Computed values

When an O atom (bonded to 1 In and 2 Ga; 2.45 Å from the defect) at an O vacancy (charge 0; the missing O was bonded to 2 Ga and 3 Zn; nearest metals Zn at 1.7 Å, Ga at 1.7 Å, Ga at 2.3 Å, Zn at 2.4 Å and Zn at 2.5 Å) in low-density amorphous InGaZnO4 (5.53 g/cm³) is calculated with HSE06 on r2SCAN geometries (remark: such values missed their lab check; a learned potential made the glass), the quadrupole coupling C_Q of ¹⁷O is 5.32 MHz.